DFT results

r2SCAN predicts that vacancy-compensated Na-doped Pca2₁ ZrO2, Na on 6.25% of cation sites and vacancies on 4.69% of O sites (fully relaxed, single Zr30Na2O61 SQS) (remark: not checked against measurements) has a unit-cell dimension a of 5.262 Å, a lattice parameter b of 5.081 Å and a c-axis lattice parameter of 5.147 Å.

r²SCAN+rVV10 predicts that the Cl_Se defect in freestanding single-layer 2H-WSe2 at −2% biaxial strain has a lowest-energy charge state for a mid-gap Fermi level of 1 e.